Computed values

1. InAl6Sb7 (R3m), neutral aluminum vacancy (site 6 of 6), 42-atom cell, from the pure elements: PET-OMat-S (machine-learned potential) defect formation energy 2.42 eV
2. TaNb2WCo8 (P3m1), neutral Nb vacancy (next to 12 Co, 1 Nb and 3 Ta), 36-atom cell, from the pure elements: AM05 (remark: doubtful: it includes the strain energy of another functional's geometry) defect formation energy 3.30 eV
3. Cd2Hg2STe3 (Pmm2), neutral copper interstitial, 32-atom cell, from the pure elements: HSE (remark: doubtful: it includes the strain energy of another functional's geometry) defect formation energy 1.40 eV
4. ilmenite-type CdSnO3, neutral cadmium vacancy, 40-atom cell, from the pure elements: r²SCAN+D3(BJ) defect formation energy 6.73 eV
5. PbCd2Se3 (C2/c), neutral selenium vacancy (site 2 of 2), 36-atom cell, from the pure elements: optPBE-vdW (remark: doubtful: it includes the strain energy of another functional's geometry) defect formation energy 1.95 eV
6. ZrV3Mo2N6 (P3m1), neutral carbon interstitial, 48-atom cell, from the pure elements: GGA-PBEsol defect formation energy 4.60 eV
7. MgLa3O (Pm-3m), neutral oxygen vacancy, 40-atom cell, from the pure elements: GGA-PBEsol defect formation energy 6.97 eV
8. Ti2MoCo6Ni3 (R3m), neutral antisite molybdenum on the cobalt sublattice (next to 6 Co, 1 Mo, 2 Ni and 3 Ti), 36-atom cell, from the pure elements: HSE (remark: doubtful: it includes the strain energy of another functional's geometry) defect formation energy 1.02 eV
9. SrAuZnSi2 (I-4m2), neutral gold vacancy, 25-atom cell, from the pure elements: HSE (remark: doubtful: it includes the strain energy of another functional's geometry) defect formation energy 1.59 eV
10. La2Ir3PtSn4 (P-4m2), neutral iridium vacancy (5-fold site), 30-atom cell, from the pure elements: GGA-PBEsol defect formation energy 0.70 eV
11. Ga7P4AsSb2 (Cm), neutral gallium vacancy (site 2 of 7), 28-atom cell, from the pure elements: PET-OMat-S (machine-learned potential) defect formation energy 3.38 eV
12. Ti4WAl2C3 (R3m), neutral W-on-Al antisite (next to 6 Al and 6 Ti), 40-atom cell, from the pure elements: optPBE-vdW (remark: doubtful: it includes the strain energy of another functional's geometry) defect formation energy 2.16 eV
13. NiAuAgIn2 (P3m1), neutral antisite silver on the gold sublattice, 30-atom cell, from the pure elements: LDA (remark: doubtful: it includes the strain energy of another functional's geometry) defect formation energy 0.28 eV
14. Sn2GeSi (P63mc), neutral antisite germanium on the silicon sublattice, 32-atom cell, from the pure elements: PET-MAD-S 1.6 (machine-learned potential) defect formation energy -0.28 eV
15. MgPbSe2 (P-1), neutral fluorine interstitial, 32-atom cell, from the pure elements: SevenNet-0 (machine-learned potential) (remark: doubtful) defect formation energy -2.83 eV
16. Pd9AgBi2 (P4/mmm), neutral O interstitial, 24-atom cell, from the pure elements: r²SCAN+rVV10 (remark: doubtful: it includes the strain energy of another functional's geometry) defect formation energy 0.65 eV